Simulation summary

[DFT (r2SCAN)] 4H-silicon carbide (P63mc), chlorine atom occupying a carbon lattice site (Cl_C), at a hexagonal (h) C lattice site, total spin moment 0 μB in the +3 charge state and 1 μB in the +2 charge state, a metastable rather than ground state in the +3 charge state (remark: this method missed its lab check): (3+/2+) charge transition level above the VBM = 1.31 eV, (3+/2+) charge transition level below the CBM = 1.29 eV
[optB88-vdW//r²SCAN+rVV10] pristine Ru(0001), reaction [C7H5O]* + Ru(tmm)(CO)3 → [C7H5O]Ru(tmm)(CO)2* + CO (Ru(tmm)(CO)3 = tricarbonyl(trimethylenemethane)ruthenium) at a full inhibitor layer of benzaldehyde (bound by benzaldehyde → C7H5O* + ½ H2; 2.5 per nm²), in-plane cell area 1.57 nm² (remark: not checked against measurements): ΔE_rxn (separated reactants → adsorbed products) = 0.35 eV, energy of the separated products relative to the separated reactants = 0.60 eV
[DFT (r2SCAN)] an extra Ga atom in hydrogenated amorphous silicon carbonitride (SiCN:H) with 21% H, charge +1, Fermi level at mid-gap, mean over cells' lowest sites (remark: not checked against measurements; the glass is a bond-switching model; the guest binds to a flaw of the glass in some cells; the glass settled further in some cells): formation energy with μ_Ga = E(bulk Ga) = 0.05 eV, dissolution energy with respect to a free Ga atom = -2.78 eV
[ωB97X-D3(BJ)] gaseous Co(C2Me2)(CO)(NO)⁺, doublet, cation of: (2-butyne)(carbonyl)(nitrosyl)cobalt: spin population (Hirshfeld) of coordinated CO = 0.00, Hirshfeld spin population on the nitrosyl ligand = -0.91
[HSE06 on r²SCAN geometries] amorphous InGaZnO4 of low density (5.24 g/cm³), O atom (bonded to 1 In, 1 Ga and 1 Zn; 2.59 Å from the defect) at interstitial H (charge -1; as H on metal; nearest metals In at 1.9 Å, In at 2.1 Å, Ga at 3.1 Å, Ga at 3.1 Å and Zn at 3.4 Å) (remark: such values missed their lab check; a learned potential made the glass; usually not the lowest form at this charge): nuclear quadrupole coupling constant C_Q of ¹⁷O = 5.50 MHz
[LAK on r²SCAN geometries] Ge (Fd-3m) substitutionally doped with 1.4×10²¹ cm⁻³ In (3.12 at.%), periodic dopants in charge state q = 0, undoped lattice parameters from r2SCAN, w/o SOC, CB edge taken as E_c(L) (remark: not checked against measurements): E_VBM − E_F (pristine host, rigid bands, equal hole concentration) = 0.486 eV, N(E_F) of the undoped host with rigid bands at the same hole concentration = 4.9e+21 per eV per cm³
[r²SCAN+rVV10] one Pd atom on defect-free freestanding single-layer 1T-PtS2, at the highest point of the minimum-energy path through the sheet: sheet deformation energy = 5.26 eV
[LAK ΔSCF on r²SCAN geometries] amorphous InGaZnO_x (In/Ga/Zn molar ratio 3/1/2), O atom (neighbours Ga at 1.90 Å (which has 4 O), Zn at 2.11 Å (4 O), In at 2.25 Å (5 O), In at 2.26 Å (6 O); 2.52 Å from the defect) at an O vacancy holding one H (charge -1; as H on metal; the missing O was bonded to 2 In, 1 Ga and 1 Zn; nearest metals Zn at 1.9 Å, Ga at 2.0 Å, In at 2.1 Å, In at 2.4 Å and Ga at 3.4 Å) (remark: not checked against measurements; a learned potential made the glass; it may ionize in a larger cell; metals trap two of the electrons, and in HSE06 such forms are almost never as stable as charge +1; without the cell's charged background, about 0.2 eV higher per unit of positive charge): O 1s core-level binding energy shift relative to the O average in the defect-free film = 0.71 eV